At the RPBE on r²SCAN geometries level, an extra Pt atom in amorphous W50Si20N30 (relaxed from the largest voids, mean over sites) (remark: the same calculation in r2SCAN missed its lab check; a learned potential made the glass; single hops understate the barrier to diffusion) shows a barrier of the easiest single hop of 1.46 eV and a solution energy at the easiest hop's saddle (against bulk Pt) of 1.38 eV. At the r²SCAN+rVV10//rev-vdW-DF2 level, the MoI4 adsorbate on a tetragonal MoSi2(112) slab with Si termination and a pre-existing Mo adlayer of 19.4 atoms nm⁻² (periodic surface cell of 1.24 square nanometres) (remark: the same calculation in rev-vdW-DF2 missed its lab check on clean surfaces; the surface itself rearranges; the layer rearranges into a lower form than its reference; an adsorbed state may be short-lived; it may split as it lands) shows an adsorption energy (negative if bound) of -8.98 eV. At the transition-state theory on RPBE with r²SCAN+rVV10's prefactor level, a lone Ge ad-atom on Rh(100) (remark: the same calculation in r2SCAN+rVV10 missed its lab check on barriers; the prefactor is assumed, and may be tenfold off) shows a rate per path of exchange with a surface atom (25 °C) of 2.8e-07 s⁻¹, a rate per path of exchange with a surface atom (100 °C) of 0.0020 s⁻¹, a rate per path of exchange with a surface atom (250 °C) of 51 s⁻¹ and a rate per path of exchange with a surface atom (400 °C) of 14000 s⁻¹. At the HISS + one-dimensional multiphonon theory with HSE06 coupling level, the (Ge_Si + Cu_i) complex in diamond cubic elemental silicon (spin state with total moment 0 μB for defect charge +1 and 1 μB for defect charge 0) (remark: depends on the cell's size; from an extrapolated curve; other routes probably dominate; such values missed their lab check badly, and real capture can be far faster) shows a direct multiphonon capture cross-section at 300 K (electron capture at charge +1) of 7.4e-15 cm². According to harmonic transition-state theory on r²SCAN+rVV10//rev-vdW-DF2, SiH2Cl2* dissociation to SiHCl2* + H* over Si-precovered, Si-terminated NbSi2(10-12) (13.7 adatoms/nm²) (periodic surface cell of 1.53 square nanometres) (remark: the same calculation in rev-vdW-DF2 missed its lab check on clean surfaces' barriers; the layer has a lower arrangement that the search missed; the surface itself rearranges) has a log10 of the forward rate constant in s⁻¹ (200 °C) of 5.8, a log10 of the forward rate constant in s⁻¹ (300 °C) of 6.8, a log10 of the forward rate constant in s⁻¹ (400 °C) of 7.6 and a log10 of the reaction probability per collision from the gas (300 °C) of -5.4. At the optB88-vdW on rev-vdW-DF2 geometries level, an ordered monolayer of the thiol C6HF5S (R-SH → RS* + H*, R = pentafluorophenyl, H* on a surface anion) on clean rutile SnO2(110) slab (molecules packed at 3.11 per nm², 2 to a cell) (remark: not checked against measurements; sensitive to the slab's thickness) shows a reaction energy per molecule (from the uncoated surface and the gas, negative if favourable) of -2.22 eV. According to r²SCAN+rVV10//rev-vdW-DF2, the reaction RuCl4* → RuCl3* + Cl* on Ru/Si-terminated CsCl-type RuSi(110) precovered with 12.3 H per nm² (periodic surface cell of 0.97 square nanometres) (remark: the same calculation in rev-vdW-DF2 missed its lab check on clean surfaces' barriers; the surface itself rearranges; the layer rearranges into a higher form than its reference, and a lower one may exist; the saddle has no imaginary mode on a rigid slab; may be bound too weakly, as this method favours another spin) has an activation barrier from the adsorbed reactant of 0.17 eV. At the HSE06 hybrid DFT level, Ti on Zr's site next to interstitial O in monoclinic ZrO2 (space group P21/c) (charge -1, spin 1/2, about C1 symmetry, nucleus: Zr with 8 O at 2.07 to 2.35 Å, 2.13 Å from the atom with the most spin) (remark: this charge is never the stable one; the isotropic part is numerically unsure by about 3 MHz; the isotropic part lacks core polarization) shows an isotropic ⁹¹Zr hyperfine coupling a of 15.3 MHz.